At the r2SCAN level, a crystalline Ta$_3$Al/amorphous ZrO$_2$ gate stack, interfacial oxygen 7 nm⁻² (remark: a learned potential made the glass; this method failed its lab check) shows a Φ$_m$,eff of 3.704 eV.
According to r2SCAN, a Ru$_3$Pb/amorphous HfO$_2$ gate stack (remark: a learned potential made the glass; this method failed a lab check: effective work function on HfO₂) has a Φ$_m$,eff of 4.393 eV.
At the r2SCAN level, a crystalline Ru$_3$Ni/amorphous HfSiO$_4$ gate stack, interfacial oxygen 2 nm⁻² (remark: a learned potential made the glass; this method failed its lab check) shows a Φ$_m$,eff of 5.108 eV.
At the r2SCAN level, a Rh$_3$Mn/amorphous Al$_2$O$_3$ gate stack (remark: a learned potential made the glass; this method failed a lab check: effective work function on HfO₂) shows a Φ$_m$,eff of 4.605 eV.
According to r2SCAN, a largely disordered Zr$_3$Pt/amorphous HfO$_2$ gate stack, interfacial oxygen 2 nm⁻² (remark: a learned potential made the glass; this method failed its lab check) has a Φ$_m$,eff of 3.599 eV.
At the r2SCAN level, a largely disordered TiZr/amorphous Al$_2$O$_3$ gate stack, interfacial oxygen 4.5 nm⁻² (remark: a learned potential made the glass; this method failed its lab check) shows a Φ$_m$,eff of 3.351 eV.
At the r2SCAN level, Be3Ir on amorphous SiO2 (remark: a learned potential made the glass) shows a Φ$_m$,eff of 3.742 eV and a workfunction of the detached gate metal of 4.030 eV.
According to r2SCAN, a crystalline Zr$_3$Pb/amorphous Al$_2$O$_3$ gate stack, interfacial oxygen 2 nm⁻² (remark: a learned potential made the glass; this method failed its lab check) has a Φ$_m$,eff of 3.426 eV.
According to r2SCAN, a largely disordered Cd$_3$Lu/amorphous ZrO$_2$ gate stack, interfacial oxygen 4.5 nm⁻² (remark: a learned potential made the glass; this method failed its lab check) has a Φ$_m$,eff of 3.924 eV.
According to r2SCAN, Sn3W on amorphous SiO2 (remark: a learned potential made the glass) has a Φ$_m$,eff of 4.232 eV, a workfunction of the detached gate metal of 4.267 eV and a work of separation with slabs frozen at the interface geometry of 0.035 J m-2.
According to r2SCAN, a largely disordered Pd$_3$Ba/amorphous HfO$_2$ gate stack, interfacial oxygen 4.5 nm⁻² (remark: a learned potential made the glass; this method failed its lab check) has a Φ$_m$,eff of 4.697 eV.
At the r2SCAN level, crystalline Zr3V on amorphous ZrO2 (remark: a learned potential made the glass; this method failed its lab check) shows a Φ$_m$,eff of 3.626 eV.
At the r2SCAN level, a GaOs/amorphous Al$_2$O$_3$ gate stack (remark: a learned potential made the glass; this method failed a lab check: effective work function on HfO₂) shows a Φ$_m$,eff of 4.063 eV.
According to r2SCAN, a crystalline Ru$_3$Ni/amorphous ZrO$_2$ gate stack, interfacial oxygen 2 nm⁻² (remark: a learned potential made the glass; this method failed its lab check) has a Φ$_m$,eff of 4.635 eV.
According to r2SCAN, crystalline MoNi on amorphous HfO2 with 2 O/nm² between them (remark: a learned potential made the glass; this method failed its lab check) has a Φ$_m$,eff of 4.371 eV.
At the r2SCAN level, a largely disordered Pb/amorphous ZrO$_2$ gate stack (remark: a learned potential made the glass; this method failed its lab check) shows a Φ$_m$,eff of 3.953 eV.
According to r2SCAN, a crystalline Cu/amorphous HfO$_2$ gate stack (remark: a learned potential made the glass; this method failed its lab check) has a Φ$_m$,eff of 4.328 eV.
At the r2SCAN level, a crystalline WZrC$_2$/amorphous ZrO$_2$ gate stack, interfacial oxygen 7 nm⁻² (remark: a learned potential made the glass; this method failed its lab check) shows a Φ$_m$,eff of 3.974 eV.
According to r2SCAN, a crystalline Cr/amorphous ZrO$_2$ gate stack, interfacial oxygen 4.5 nm⁻² (remark: a learned potential made the glass; this method failed its lab check) has a Φ$_m$,eff of 3.936 eV.
At the r2SCAN level, crystalline HfC on amorphous ZrO2 with 2 O/nm² between them (remark: a learned potential made the glass; this method failed its lab check) shows a Φ$_m$,eff of 5.118 eV.
At the r2SCAN level, an Al$_3$W/amorphous SiO$_2$ gate stack (remark: a learned potential made the glass) shows a Φ$_m$,eff of 4.001 eV, a workfunction of the detached gate metal of 4.237 eV and a work of separation with slabs frozen at the interface geometry of 0.612 J m-2.
According to r2SCAN, a largely disordered IrTi/amorphous HfO$_2$ gate stack, interfacial oxygen 4.5 nm⁻² (remark: a learned potential made the glass; this method failed its lab check) has a Φ$_m$,eff of 4.208 eV.
According to r2SCAN, a largely disordered Pb$_3$Be/amorphous ZrO$_2$ gate stack, interfacial oxygen 7 nm⁻² (remark: a learned potential made the glass; this method failed its lab check) has a Φ$_m$,eff of 4.587 eV.
According to r2SCAN, crystalline Au3Ta on amorphous HfO2 with 7 O/nm² between them (remark: a learned potential made the glass; this method failed its lab check) has a Φ$_m$,eff of 5.497 eV.